1. monoclinic hafnium oxide (P2_1/c): r²SCAN formation energy -3.80 eV per atom [experiment: formation enthalpy -1113 kJ/mol (monoclinic, 298 K)]
2. Li6NCl3 (P-3m1), V_Li× center (next to 3 Li and 3 N), supercell size: 40 atoms: PBEsol net spin moment of the cell 1 μB, largest spin moment on one atom 0.280 μB
3. MgHg3Se2Te2 (Pmm2), Ga_Hg center (next to 2 Se and 2 Te), on 1 of 12 sublattice sites: r²SCAN+D4+SOC (remark: doubtful: it includes the strain energy of another functional's geometry) substitution energy -0.06 eV
4. Mg2LaPd2 (100) (I4/mmm), film 10.3 angstroms in thickness: HSE06 calculated band gap 0.00 eV
5. Rh2Co5RuNi4 (Cm): SevenNet-0 (machine-learned potential) formation energy 0.05 eV per atom
6. LaCrOSe2 (C2/m), Co substituting for Cr (12-fold site), 1 in 6: HSE12s net spin moment of the cell 15.5 μB, largest spin moment on one atom 3.156 μB
7. La2Pd4GeAs3 (C222), P substituting for As (5-fold site), 1 in 9: HSE06 density of states within about 0.4 eV of the Fermi level 0.328 states/eV per atom
8. Y4Rh2Au, (10-11)-oriented slab, ca. 12 Å thick, in the ordered crystal's own setting, outermost Y sites occupied by La: HSE06 work function 2.51 eV
9. BaRh2Sb (R-3m): r²SCAN density of states within about 0.2 eV of the Fermi level 0.403 states/eV per atom, mean Fermi velocity 4.307 10⁵ m/s
10. Be2Hf (P6/mmm), Ti_Hf center, on 1 of 12 sublattice sites: r²SCAN+SOC density of states within about 0.4 eV of the Fermi level 0.522 states/eV per atom
11. Ag2Cu3Al2 (R3m), Ag_Al× center (next to 6 Al and 6 Cu), supercell size: 28 atoms: r²SCAN density of states within about 0.4 eV of the Fermi level 0.280 states/eV per atom
12. In3Al2As5 (C2/m), V_As× center (site 1 of 3), supercell size: 30 atoms: HISS density of states within about 0.4 eV of the Fermi level 0.238 states/eV per atom
13. ZrSHCl (R3m), sheet, 2 layers: HSE06+D3 (remark: doubtful) ionization potential 7.34 eV
14. Pb3SSe2 (11-20) (P-3m1), film 8.5 angstroms in thickness: r²SCAN electron affinity 3.30 eV
15. ZrMo3S5Te3 (P3m1), S_i× center, supercell size: 36 atoms: LDA (remark: doubtful) net spin moment of the cell 0.001 μB
16. Pd4Si (100) (P4/nbm), film 11.0 angstroms in thickness: PBEsol surface energy 2.01 J/m²
17. MgZn4O5 (Immm), Ga substituting for Zn (site 1 of 2), 1 in 20: optB88-vdW (remark: doubtful: it includes the strain energy of another functional's geometry) substitution energy 0.20 eV
18. SrB2S4 (R-3), As_S center (2-fold site), on 1 of 24 sublattice sites: TASK net spin moment of the cell 1.014 μB, largest spin moment on one atom 0.358 μB
19. tetragonal copper cadmium germanium selenide, Ru_Ge center, on 1 of 4 sublattice sites: MS0 net spin moment of the cell 0.001 μB, largest spin moment on one atom 0.000 μB
20. Y6AuAg5 (001) (P2/m), film 15.2 angstroms in thickness: r²SCAN work function 3.39 eV
21. V2GaC (P63/mmc), Mn substituting for V, 1 in 16: r²SCAN lattice constant a 2.920 Å, lattice constant c 12.76 Å, mean distance from the doped site to its 3 nearest neighbours 2.040 Å, change in volume per atom 0.088 %
22. Zn2GeSiN4 (I-4), In_Ge center, on 1 of 4 sublattice sites: r²SCAN substitution energy 2.96 eV
23. TaFeGe (P-62m), (10-10) surface, 5.4 Å film: PBEsol+DMFT calculated band gap 0.00 eV
24. Hf2InC (hafnium indium carbide) (R3m), (11-20) face, film 6.6 angstroms in thickness: vdW-DF (remark: doubtful: it includes the strain energy of another functional's geometry) surface energy 2.06 J/m²
25. TiTa5 (010) (P2_1/m), film 9.2 angstroms in thickness: HISS calculated band gap 0.00 eV
26. Nb2Ru2CN (Imma): r²SCAN+SOC formation energy -0.54 eV per atom
27. Cd2Si2AsP3 (C2): r²SCAN+D4 (remark: doubtful: it includes the strain energy of another functional's geometry) formation energy -0.25 eV per atom
28. Hf2CoAu (100) (P2_1/m), film 10.0 angstroms in thickness: r²SCAN mean distance to the nearest neighbour 2.605 Å, distance between the film's outermost nuclei 8.954 Å, shortest distance between two atoms 2.496 Å
29. Ba2Sr2P2O (I4/mmm): SevenNet-l3i5 (machine-learned potential) elastic constant C44 13.13 GPa, Poisson's ratio (Hill average) 0.285, longitudinal speed of sound in a polycrystal 4.168 km/s, transverse speed of sound in a polycrystal 2.284 km/s, elastic Debye temperature 247.4 K
30. Ti3InO (Cmcm), V_In× center, supercell size: 30 atoms: r²SCAN+D3(BJ)-ATM density of states within about 0.4 eV of the Fermi level 0.663 states/eV per atom
31. PtPdAuBi (F-43m), Mg_Bi center, on 1 of 8 sublattice sites: r²SCAN lattice constant a 6.615 Å, mean distance from the doped site to its 8 nearest neighbours 2.831 Å, change in volume per atom -1.654 %
32. Fe2CoPtNi2 (P4mm), (110) surface, 7.3 Å film: PBEsol net magnetic moment 1.47 μB per atom